[TPSS] Mg2Sc2Pt3 (R-3m), -1.5% biaxial strain in the (0001) plane: density of states within about 0.2 eV of the Fermi level = 0.526 states/eV per atom
[HSE06 hybrid DFT] orthorhombic MnPd₂ (Cmcm, no. 63) (remark: not the ground state): density of states within about 0.2 eV of the Fermi level = 0.296 states/eV per atom, spin polarisation near the Fermi level = -17.02 %, largest spin moment on one atom = 4.467 μB; vs lab value: MnPd2 (orthorhombic, Pnma): ordered moment 4 μB (powder, for Mn, sample with 32 at% Mn, neutron diffraction)